Computed values

HfNb₃Ta (Cmcm, #63)
functional: r2SCAN
nearest neighbours (Ta–Nb): 2.83 Å
nearest neighbours (Nb–Nb): 2.87 Å
nearest neighbours (Hf–Nb): 2.90 Å

AgCrO4 (Cmcm)
functional: r2SCAN
nearest neighbours (Cr–O): 1.64 Å
nearest neighbours (Ag–O): 2.05 Å